1. Ba$_{2}$O$_{9}$SrTi$_{3}$ in No. 8, +3% shear strain between [001] and [100]: PET-OMat-S+D3(BJ) (machine-learned potential) energy relative to the unstrained cell 2.175 meV/atom, shear stress 2.348 GPa
2. Ge$_{2}$MnSeTe$_{2}$ in No. 139: SOGGA11 (remark: not the ground state) largest spin moment on one atom 4.442 μB
3. Hf4Ru3Zn in P4/mmm, at 6 GPa: r2SCAN volume 16.5 Å³ per atom
4. C$_{51}$H$_{33}$Cl$_{3}$O$_{4}$S$_{4}$ in No. 1, at 2 GPa: GW (G0W0 from PBEsol) theoretical band gap 4.31 eV
5. MoIr2Co in Amm2: PBEsol+SOC density of states within about 0.2 eV of the Fermi level 0.759 states/eV per atom, largest spin moment on one atom 0.664 μB, largest orbital moment on one atom, in size 0.030 μB
6. Ba3Sc2Cu2O5S2 in I4/mmm, +1% biaxial strain in the (110) plane: PBEsol electron effective mass 0.46 electron masses
7. BiIrO$_{8}$Tl$_{2}$ in No. 65: r2SCAN lattice constant a 6.916 Å, lattice constant b 7.157 Å, lattice constant c 6.632 Å, density 9.488 g/cm³, mean distance to the nearest neighbour 2.029 Å
8. HgS$_{2}$TeZn$_{2}$ in No. 119: HSE06 theoretical band gap 1.34 eV
9. MgNiSn2O6 in R3, spins alternating (10-11) planes: PBEsol volume 11.2 Å³ per atom
10. AlGa$_{2}$Ni$_{3}$ in No. 123, at 2.5 GPa: PBEsol theoretical band gap 0.00 eV
11. HfZr3Co4Pd4In4 in P-43m: HSE06 (remark: doubtful: it includes the strain energy of another functional's geometry) formation energy -0.73 eV per atom
12. Zr8V in I4/mmm: PBEsol+DMFT largest lasting moment of a d shell in the paramagnet 1.772 μB, largest instantaneous moment of a d shell 2.486 μB
13. ScBiS3 in P-1, P-1 order with 75% unlike pairs: HSE06 (remark: doubtful: it includes the strain energy of another functional's geometry) energy relative to the P21/m order 53.78 meV/atom
14. C$_{2}$H$_{6}$Hg in No. 14: r2SCAN+rVV10 (remark: doubtful) hole mass (harmonic mean over directions) 1.960 m_e
15. Lu$_{2}$STe in No. 194: r2SCAN density 9.251 g/cm³, mean distance to the nearest neighbour 2.757 Å, lattice constant a 3.945 Å, lattice constant c 13.57 Å, shortest distance from Lu to another atom 2.662 Å
16. CaCsP in No. 129: LDA lowest optical phonon at the zone centre (negative if imaginary) 51.16 cm⁻¹